Relaxed structures from a DFT study of Na on Cd's site at the Cd core of the Frank partial of interstitial type in CdTe (F-43m)

They can include metastable forms and reference structures, such as a clean host or a free molecule. Learned potentials proposed many of the starting structures, and made any amorphous part.

The defect in the dipole's cell (Cd311NaTe312, charge +1), relaxed in r2SCAN:
624
Lattice="24.1519 -24.6526 0.0031 23.9229 24.6526 -0.1369 0 0 18.5481" pbc="T T T"
Cd 38.97 -4.963 -0.074
Te 30.835 -0.556 -0.055
Te 25.316 3.316 -0.062
Te 33.568 3.658 -0.102
Cd 28.04 4.241 -0.074
Cd 35.825 5.345 -0.112
Te 19.873 7.127 -0.065
Te 28.047 7.102 -0.095
Cd 22.596 8.005 -0.081
Te 22.685 10.859 -0.095
Te 14.646 11.621 -0.054
Cd 17.427 12.154 -0.072
Te 17.409 14.986 -0.088
Te 27.92 -15.616 -0.031
Cd 30.611 -14.775 -0.026
Te 14.695 -12.466 0.005
Te 30.625 -11.956 -0.031
Te 22.633 -11.835 -0.03
Cd 33.393 -11.378 -0.036
Cd 17.271 -11.232 -0.014
Cd 25.3 -10.862 -0.035
Te 33.361 -8.517 -0.048
Te 17.369 -8.391 -0.012
Cd 12.062 -8.145 0.017
Cd 36.158 -8.103 -0.001
Te 25.335 -8.023 -0.037
Cd 19.948 -7.158 -0.028
Cd 28.033 -7.13 -0.033
Te 12.231 -5.319 0.045
Cd 6.769 -5.089 0.008
Te 19.975 -4.299 -0.027
Te 28.097 -4.287 -0.045
Cd 30.804 -3.379 0.003
Cd 22.649 -3.306 -0.036
Te 6.71 -2.271 -0.006
Te 22.62 -0.45 -0.042
Cd 17.062 0.307 -0.034
Cd 25.338 0.464 -0.038
Na 33.621 0.604 -0.04
Te 17.022 3.318 0.017
Cd 19.75 4.243 -0.04
Te 11.859 8.548 0.022
Cd 14.699 8.749 -0.035
Te 36.152 -5.216 0.091
Cd 36.944 -0.356 0.264
Cd 11.824 5.789 0.294
Cd 37.833 2.109 1.191
Te 8.062 1.563 2.004
Te 43.147 -2.367 2.145
Cd 40.529 -1.429 2.138
Cd 13.676 -1.021 2.091
Cd 45.484 2.398 2.133
Te 40.284 -5.862 2.247
Cd 43.033 -5.176 2.196
Te 16.013 -4.67 2.237
Cd 8.06 -1.234 2.222
Cd 29.474 0.428 2.218
Te 40.369 1.366 2.226
Cd 5.359 2.396 2.175
Te 29.451 3.31 2.242
Te 12.859 4.1 2.233
Cd 32.102 4.42 2.183
Te 37.387 4.65 2.172
Cd 39.988 5.807 2.154
Te 23.965 7.077 2.239
Te 32.067 7.304 2.228
Cd 26.668 8.025 2.221
Cd 34.526 8.775 2.2
Te 26.734 10.876 2.208
Te 18.656 11.055 2.247
Te 34.675 11.611 2.2
Cd 21.384 11.85 2.226
Cd 29.389 11.931 2.199
Te 21.426 14.688 2.21
Te 29.459 14.781 2.186
Cd 24.116 15.599 2.197
Cd 16.116 15.971 2.239
Cd 32.049 15.983 2.181
Te 24.119 18.432 2.18
Cd 26.768 19.428 2.178
Cd 24.136 23.233 2.163
Te 24.191 -23.254 2.27
Te 21.382 -19.444 2.294
Te 29.192 -19.445 2.271
Cd 24.008 -18.422 2.29
Te 16.027 -16.039 2.308
Te 31.918 -15.757 2.281
Te 23.957 -15.599 2.289
Cd 18.627 -14.887 2.302
Cd 26.614 -14.637 2.284
Te 34.689 -12.371 2.307
Te 18.666 -12.058 2.301
Te 26.631 -11.808 2.287
Cd 13.293 -11.719 2.336
Cd 21.277 -10.921 2.291
Cd 29.331 -10.945 2.288
Te 37.461 -9.119 2.313
Te 21.321 -8.076 2.288
Te 29.368 -8.109 2.282
Cd 15.953 -7.526 2.279
Cd 32.118 -7.395 2.273
Cd 23.988 -7.079 2.285
Te 8.229 -5.84 2.301
Te 32.15 -4.52 2.273
Te 24.039 -4.231 2.277
Cd 18.571 -3.397 2.294
Cd 26.742 -3.308 2.27
Te 2.848 -2.391 2.318
Te 18.511 -0.512 2.292
Te 26.746 -0.457 2.279
Cd 21.213 0.468 2.274
Te 21.17 3.329 2.277
Cd 23.907 4.224 2.258
Cd 15.648 4.574 2.26
Cd 7.689 6.087 2.274
Te 15.843 7.492 2.272
Cd 18.597 8.196 2.255
Cd 13.352 12.669 2.279
Te 13.432 -8.884 2.36
Cd 10.806 -4.585 2.358
Cd 34.928 -3.931 2.401
Te 10.876 -1.746 2.443
Te 35.054 -1.026 2.359
Cd 10.533 9.454 2.373
Cd 37.015 -0.086 4.261
Te 39.072 -2.088 4.44
Cd 11.777 5.453 4.446
Cd 25.494 -22.238 4.546
Cd 44.404 -1.422 4.478
Te 3.992 1.449 4.48
Te 44.292 1.385 4.467
Cd 8.951 2.36 4.537
Te 33.54 3.388 4.509
Cd 28.039 4.241 4.547
Te 41.394 5.09 4.483
Te 28.036 7.1 4.545
Te 35.964 7.942 4.474
Cd 30.682 8.181 4.546
Cd 38.497 9.292 4.488
Te 22.69 10.857 4.543
Te 30.75 11.044 4.528
Cd 25.38 11.8 4.527
Cd 33.282 12.383 4.525
Te 25.44 14.645 4.512
Cd 20.138 15.68 4.53
Cd 28.095 15.664 4.505
Te 20.154 18.501 4.514
Te 28.115 18.502 4.487
Cd 22.832 19.41 4.501
Te 22.875 22.239 4.476
Te 25.291 -19.414 4.602
Cd 20.087 -18.513 4.622
Cd 27.929 -18.445 4.592
Te 20.015 -15.704 4.623
Te 27.916 -15.625 4.597
Cd 30.602 -14.778 4.582
Cd 22.644 -14.648 4.614
Te 14.704 -12.522 4.634
Te 30.626 -11.958 4.602
Te 22.642 -11.817 4.613
Cd 33.388 -11.343 4.623
Cd 17.259 -11.227 4.609
Cd 25.309 -10.844 4.608
Te 33.36 -8.496 4.601
Te 17.35 -8.381 4.594
Te 25.354 -8.004 4.603
Cd 36.146 -8.023 4.621
Cd 19.941 -7.176 4.607
Cd 28.054 -7.099 4.599
Cd 6.807 -5.061 4.601
Cd 38.947 -4.876 4.551
Te 19.985 -4.315 4.593
Te 28.123 -4.247 4.592
Cd 14.698 -3.921 4.629
Cd 30.863 -3.423 4.586
Cd 22.654 -3.307 4.591
Te 6.841 -2.231 4.568
Cd 4.16 -1.366 4.605
Te 22.635 -0.452 4.585
Te 30.911 -0.53 4.565
Cd 17.107 0.402 4.617
Cd 25.348 0.465 4.592
Cd 33.593 0.478 4.634
Cd 41.657 2.305 4.572
Te 25.319 3.317 4.577
Te 16.972 3.356 4.578
Cd 19.727 4.241 4.585
Cd 35.881 5.085 4.554
Te 8.966 5.166 4.6
Te 19.869 7.123 4.575
Cd 22.593 8.003 4.557
Te 11.839 8.301 4.624
Cd 14.648 8.706 4.58
Te 14.611 11.571 4.602
Cd 17.392 12.124 4.563
Te 17.396 14.958 4.558
Te 9.502 -9.436 4.655
Cd 12.035 -8.09 4.68
Te 36.125 -5.146 4.674
Te 14.582 -1.064 4.682
Te 12.14 -5.257 4.751
Te 11.694 1.763 4.935
Cd 11.541 -1.098 5.074
Cd 37.728 1.981 5.787
Cd 40.531 -1.374 6.729
Cd 43.013 -5.169 6.83
Te 43.133 -2.362 6.796
Te 7.654 1.406 6.804
Cd 45.554 2.388 6.774
Cd 32.12 4.323 6.838
Cd 39.973 5.799 6.801
Te 32.095 7.218 6.832
Cd 34.557 8.707 6.794
Te 26.727 10.876 6.85
Te 34.69 11.548 6.819
Cd 29.378 11.936 6.843
Te 21.431 14.683 6.844
Te 29.447 14.783 6.832
Cd 24.119 15.599 6.828
Cd 32.029 15.998 6.838
Te 24.137 18.433 6.812
Cd 26.787 19.435 6.801
Cd 24.164 23.251 6.769
Te 24.274 -23.233 6.896
Te 21.391 -19.453 6.939
Te 29.194 -19.397 6.926
Cd 24.012 -18.427 6.921
Te 16.01 -16.044 6.949
Te 31.904 -15.714 6.914
Te 23.968 -15.602 6.929
Cd 18.608 -14.879 6.934
Cd 26.628 -14.646 6.922
Te 34.695 -12.413 6.92
Te 18.651 -12.047 6.933
Cd 13.3 -11.758 6.95
Te 26.634 -11.815 6.924
Cd 29.332 -10.954 6.921
Cd 21.268 -10.919 6.931
Te 37.441 -9.088 6.934
Te 21.318 -8.073 6.928
Te 29.361 -8.114 6.918
Cd 15.982 -7.597 6.942
Cd 32.105 -7.389 6.918
Cd 23.987 -7.074 6.92
Te 40.266 -5.851 6.856
Te 16.1 -4.746 6.926
Te 32.129 -4.517 6.914
Te 24.035 -4.225 6.915
Cd 18.617 -3.385 6.913
Cd 26.739 -3.308 6.908
Te 2.878 -2.381 6.907
Te 34.855 -0.938 6.923
Te 18.554 -0.508 6.912
Te 26.776 -0.454 6.905
Cd 29.505 0.439 6.892
Cd 21.242 0.472 6.903
Te 40.354 1.408 6.864
Cd 5.045 2.446 6.885
Te 21.159 3.332 6.903
Te 29.443 3.304 6.872
Cd 23.893 4.227 6.887
Te 37.411 4.547 6.852
Cd 7.704 6.146 6.907
Te 23.961 7.078 6.878
Te 15.818 7.472 6.912
Cd 26.66 8.026 6.861
Cd 18.59 8.19 6.892
Cd 10.539 9.392 6.914
Te 18.65 11.046 6.88
Cd 21.38 11.844 6.859
Cd 13.342 12.699 6.918
Cd 16.1 15.984 6.866
Te 13.447 -8.923 6.969
Te 8.167 -5.827 6.958
Cd 34.906 -3.908 6.972
Cd 8.078 -1.402 6.958
Cd 15.907 4.521 6.97
Cd 10.7 -4.508 7.089
Te 12.978 4.708 7.1
Te 10.754 -1.736 7.6
Te 12 2.128 7.644
Cd 37.015 0.018 8.566
Te 14.541 -0.911 8.814
Cd 9.207 2.525 8.804
Te 38.98 -2.075 8.982
Cd 38.923 -4.869 9.149
Cd 44.453 -1.413 9.091
Cd 33.534 0.443 9.111
Te 44.3 1.392 9.095
Te 41.392 5.089 9.128
Te 35.96 7.943 9.115
Cd 30.706 8.153 9.143
Cd 38.491 9.302 9.132
Te 30.76 11.02 9.146
Cd 33.307 12.334 9.147
Cd 28.072 15.659 9.146
Te 20.168 18.515 9.136
Te 28.075 18.493 9.138
Cd 22.848 19.42 9.126
Te 22.918 22.248 9.095
Cd 27.914 -18.433 9.247
Te 27.923 -15.615 9.247
Cd 30.613 -14.769 9.249
Cd 22.637 -14.655 9.245
Te 30.632 -11.95 9.243
Te 22.64 -11.823 9.246
Cd 33.403 -11.37 9.24
Cd 25.307 -10.848 9.241
Te 33.362 -8.511 9.231
Te 25.349 -8.008 9.239
Cd 36.134 -7.979 9.239
Cd 19.946 -7.163 9.248
Cd 28.049 -7.108 9.235
Te 19.981 -4.302 9.248
Te 28.106 -4.256 9.233
Cd 14.675 -3.753 9.157
Cd 30.837 -3.426 9.221
Cd 22.655 -3.306 9.24
Te 22.638 -0.45 9.228
Cd 17.059 0.303 9.239
Cd 25.36 0.461 9.223
Te 3.907 1.439 9.24
Cd 41.658 2.299 9.198
Te 25.307 3.313 9.204
Te 33.535 3.367 9.165
Cd 19.746 4.241 9.234
Cd 28.021 4.241 9.182
Cd 35.862 5.099 9.186
Te 9.052 5.264 9.215
Te 19.867 7.123 9.211
Te 28.045 7.098 9.172
Cd 22.587 8.006 9.194
Cd 14.699 8.745 9.242
Te 22.679 10.858 9.182
Te 14.651 11.616 9.224
Cd 25.368 11.798 9.165
Cd 17.43 12.155 9.201
Te 25.421 14.642 9.155
Te 17.415 14.985 9.177
Cd 20.159 15.695 9.161
Cd 25.423 -22.225 9.269
Te 25.276 -19.402 9.252
Cd 20.085 -18.512 9.259
Te 20.005 -15.703 9.251
Te 14.689 -12.513 9.281
Cd 17.257 -11.251 9.262
Te 9.516 -9.477 9.275
Te 17.369 -8.406 9.263
Cd 12.062 -8.157 9.297
Te 12.231 -5.329 9.322
Cd 6.763 -5.081 9.286
Te 36.089 -5.09 9.288
Te 6.707 -2.264 9.274
Cd 4.045 -1.378 9.267
Te 30.863 -0.537 9.253
Te 17.019 3.314 9.292
Te 11.858 8.55 9.298
Cd 11.823 5.79 9.567
Cd 37.71 2.002 10.19
Cd 40.554 -1.324 11.148
Te 8.065 1.566 11.281
Cd 43.014 -5.164 11.444
Te 43.131 -2.352 11.39
Cd 13.675 -1.022 11.362
Cd 39.928 5.772 11.429
Cd 32.042 15.988 11.447
Cd 24.119 23.237 11.448
Te 29.199 -19.439 11.547
Te 37.459 -9.089 11.526
Cd 32.125 -7.394 11.549
Te 40.267 -5.843 11.452
Te 16.015 -4.68 11.509
Te 32.123 -4.512 11.546
Cd 34.843 -3.749 11.518
Cd 8.059 -1.231 11.5
Te 26.762 -0.457 11.548
Cd 21.211 0.466 11.537
Te 40.254 1.411 11.451
Cd 5.363 2.401 11.454
Cd 45.454 2.387 11.457
Te 21.169 3.326 11.549
Te 29.417 3.318 11.508
Te 12.86 4.103 11.507
Cd 23.904 4.224 11.531
Cd 32.079 4.365 11.452
Te 37.385 4.476 11.471
Cd 15.65 4.573 11.535
Cd 7.695 6.095 11.549
Te 23.96 7.076 11.51
Te 32.091 7.248 11.46
Te 15.845 7.491 11.549
Cd 26.661 8.022 11.489
Cd 18.598 8.198 11.532
Cd 34.587 8.682 11.468
Te 26.729 10.873 11.479
Te 18.657 11.057 11.521
Te 34.7 11.53 11.465
Cd 21.384 11.854 11.505
Cd 29.38 11.932 11.454
Cd 13.351 12.692 11.538
Te 21.424 14.693 11.488
Te 29.455 14.781 11.454
Cd 24.112 15.605 11.475
Cd 16.118 15.989 11.489
Te 24.112 18.439 11.46
Cd 26.76 19.433 11.458
Te 24.169 -23.25 11.57
Te 21.373 -19.449 11.587
Cd 23.998 -18.423 11.574
Te 16 -16.067 11.585
Te 31.924 -15.749 11.556
Te 23.956 -15.598 11.568
Cd 18.601 -14.904 11.573
Cd 26.613 -14.634 11.56
Te 34.693 -12.357 11.588
Te 18.658 -12.071 11.576
Te 26.635 -11.804 11.561
Cd 13.299 -11.75 11.612
Cd 21.269 -10.927 11.565
Cd 29.334 -10.937 11.558
Te 13.437 -8.91 11.633
Te 21.321 -8.08 11.563
Te 29.372 -8.098 11.557
Cd 15.954 -7.538 11.552
Cd 23.988 -7.08 11.559
Te 8.227 -5.837 11.573
Cd 10.805 -4.584 11.63
Te 24.046 -4.231 11.555
Cd 18.571 -3.402 11.566
Cd 26.749 -3.311 11.563
Te 2.832 -2.386 11.6
Te 34.924 -0.819 11.587
Te 18.511 -0.517 11.562
Cd 29.478 0.458 11.581
Cd 10.538 9.466 11.649
Te 10.874 -1.746 11.717
Te 39.358 -2.1 13.653
Cd 44.352 -1.4 13.741
Cd 36.825 -1.132 13.672
Cd 11.782 5.46 13.72
Cd 25.498 -22.233 13.828
Cd 36.184 -8.009 13.831
Te 36.177 -5.084 13.773
Cd 39.024 -4.888 13.805
Te 6.835 -2.229 13.843
Cd 33.524 0.557 13.793
Te 44.168 1.401 13.764
Te 3.994 1.452 13.756
Cd 41.505 2.311 13.794
Cd 8.963 2.366 13.81
Te 25.315 3.317 13.848
Te 33.445 3.455 13.795
Cd 28.035 4.245 13.848
Cd 35.858 4.975 13.817
Te 41.338 5.097 13.778
Te 28.037 7.103 13.807
Te 35.992 7.852 13.771
Cd 22.597 8.003 13.835
Cd 30.683 8.182 13.762
Cd 38.497 9.266 13.782
Te 22.692 10.857 13.818
Te 30.75 11.046 13.772
Cd 25.382 11.8 13.801
Cd 17.394 12.135 13.833
Cd 33.287 12.375 13.754
Te 25.438 14.645 13.786
Te 17.39 14.972 13.816
Cd 20.133 15.693 13.802
Cd 28.094 15.662 13.776
Te 20.133 18.517 13.774
Te 28.113 18.501 13.76
Cd 22.815 19.422 13.773
Te 22.827 22.254 13.752
Te 25.3 -19.409 13.877
Cd 20.046 -18.526 13.901
Cd 27.937 -18.434 13.866
Te 19.994 -15.715 13.895
Te 27.926 -15.613 13.87
Cd 30.612 -14.759 13.855
Cd 22.625 -14.655 13.886
Te 14.706 -12.546 13.915
Te 30.642 -11.937 13.872
Te 22.636 -11.823 13.886
Cd 33.402 -11.308 13.903
Cd 17.256 -11.238 13.887
Cd 25.305 -10.847 13.88
Te 9.504 -9.443 13.909
Te 33.388 -8.452 13.888
Te 17.349 -8.391 13.869
Cd 12.035 -8.094 13.941
Te 25.354 -8.006 13.878
Cd 19.938 -7.181 13.881
Cd 28.052 -7.096 13.873
Cd 6.803 -5.059 13.873
Te 19.982 -4.321 13.867
Te 28.134 -4.244 13.885
Cd 14.698 -3.923 13.897
Cd 30.867 -3.386 13.85
Cd 22.651 -3.311 13.867
Cd 4.153 -1.364 13.883
Te 22.623 -0.456 13.851
Te 30.873 -0.507 13.907
Cd 17.109 0.403 13.888
Cd 25.331 0.466 13.851
Te 16.975 3.357 13.852
Cd 19.731 4.242 13.86
Te 8.973 5.171 13.873
Te 19.872 7.125 13.85
Te 11.844 8.308 13.899
Cd 14.652 8.715 13.851
Te 14.612 11.583 13.861
Te 12.141 -5.261 14.018
Te 14.585 -1.066 13.951
Te 11.706 1.767 14.208
Cd 11.546 -1.093 14.345
Te 35.418 -0.257 15.928
Cd 45.525 2.38 16.03
Cd 34.548 8.741 16.026
Cd 24.144 23.25 16.038
Te 40.273 -5.862 16.136
Cd 43.021 -5.171 16.109
Te 43.12 -2.358 16.087
Cd 40.536 -1.34 16.134
Te 7.664 1.406 16.074
Te 40.159 1.4 16.109
Cd 39.894 5.716 16.119
Te 32.064 7.314 16.085
Cd 26.673 8.025 16.135
Te 26.734 10.875 16.12
Te 34.682 11.58 16.067
Cd 21.381 11.848 16.133
Cd 29.388 11.928 16.102
Te 21.426 14.689 16.114
Te 29.452 14.778 16.098
Cd 24.117 15.602 16.102
Cd 16.104 15.964 16.141
Cd 32.033 15.996 16.093
Te 24.128 18.438 16.078
Cd 26.782 19.432 16.074
Te 24.248 -23.233 16.159
Te 21.387 -19.458 16.2
Te 29.202 -19.392 16.197
Cd 24.007 -18.426 16.189
Te 15.994 -16.106 16.241
Te 31.907 -15.708 16.186
Te 23.964 -15.602 16.197
Cd 18.581 -14.908 16.209
Cd 26.625 -14.644 16.193
Te 34.698 -12.406 16.193
Te 18.644 -12.071 16.209
Te 26.637 -11.813 16.195
Cd 13.297 -11.746 16.215
Cd 29.338 -10.953 16.193
Cd 21.258 -10.933 16.204
Te 37.441 -9.082 16.177
Te 13.445 -8.913 16.236
Te 21.311 -8.085 16.201
Te 29.364 -8.11 16.192
Cd 15.982 -7.592 16.212
Cd 32.091 -7.361 16.202
Cd 23.978 -7.082 16.193
Te 8.17 -5.828 16.223
Te 16.097 -4.742 16.198
Cd 34.945 -4.571 16.22
Te 32.155 -4.465 16.207
Te 24.026 -4.234 16.19
Cd 18.615 -3.383 16.184
Cd 26.729 -3.307 16.195
Te 2.86 -2.382 16.177
Cd 8.081 -1.404 16.228
Te 18.552 -0.506 16.185
Te 26.713 -0.458 16.175
Cd 29.432 0.429 16.244
Cd 21.239 0.474 16.175
Cd 5.06 2.452 16.153
Te 21.163 3.334 16.178
Te 29.439 3.31 16.157
Cd 23.901 4.225 16.168
Cd 32.089 4.435 16.169
Cd 15.91 4.526 16.243
Te 37.319 4.46 16.178
Cd 7.712 6.152 16.18
Te 23.971 7.077 16.151
Te 15.821 7.478 16.183
Cd 18.594 8.196 16.166
Cd 10.542 9.398 16.188
Te 18.649 11.054 16.151
Cd 13.346 12.699 16.178
Cd 10.702 -4.507 16.356
Te 12.981 4.713 16.374
Cd 37.38 1.724 16.833
Te 10.757 -1.735 16.869
Te 12.007 2.132 16.918
Te 14.542 -0.905 18.091
Cd 9.211 2.524 18.078
Cd 14.675 -3.747 18.429
Te 39.054 -2.15 18.383
Cd 44.447 -1.416 18.388
Te 44.272 1.385 18.351
Cd 41.602 2.219 18.395
Te 41.391 5.027 18.397
Te 35.948 8.137 18.399
Cd 30.7 8.179 18.433
Cd 38.525 9.364 18.41
Te 30.758 11.044 18.425
Cd 25.377 11.796 18.438
Cd 33.301 12.358 18.401
Te 25.426 14.64 18.423
Cd 28.082 15.65 18.417
Cd 20.156 15.692 18.436
Te 20.165 18.513 18.417
Te 28.079 18.486 18.405
Cd 22.848 19.416 18.401
Te 22.911 22.245 18.371
Cd 25.433 -22.226 18.516
Te 25.279 -19.404 18.514
Cd 20.07 -18.53 18.517
Cd 27.916 -18.434 18.516
Te 19.997 -15.72 18.521
Cd 22.628 -14.667 18.515
Te 9.513 -9.455 18.541
Cd 4.049 -1.382 18.528
Te 3.914 1.435 18.5
Te 9.053 5.264 18.489
